DFT results

GGA-PBEsol run on cubic Sr2AlBiO6 (space group Fm-3m, no. 225), P = 6 GPa (remark: doubtful) finished: reciprocal of the direction-averaged inverse hole effective mass = 0.904 m_0